{"formula": "orthorhombic HoCoGe2", "sg": "Cmcm", "xc": "r2SCAN", "partial DOS of Ho 5d states at EF per eV and Ho atom": 0.42, "partial DOS of Co 3d states at EF per eV and Co atom": 0.69, "partial DOS of Ge 4s states at EF per eV and Ge atom": 0.029, "partial DOS of Ge 4p states at EF per eV and Ge atom": 0.19}